First-principles data

* B1 aluminum arsenide: DFT (PBEsol) N(E<sub>F</sub>) 0.397 states/eV per atom, Fermi-surface average of v<sub>F</sub> 7.432 10⁵ m/s